r2SCAN gives Co5Ga6 intermetallic [Immm] (uniaxially strained by -2% along [100]) a volume of 12.1 A^3/atom. MACE-MPA-0 (machine-learned potential) predicts that indium bismuth oxide (InBiO2) [C2/c] has a volume of 17.1 A^3/atom. r2SCAN+D3(BJ) gives molybdenum tin selenide (Mo2SnSe6) [Cm] (-1.6% (001) biaxial strain) a volume of 21.9 A^3/atom. PET-MAD-S 1.6 (machine-learned potential) gives magnesium mercury sulfide (Mg2Hg3S5) [I-4m2] a volume of 24.7 A^3/atom.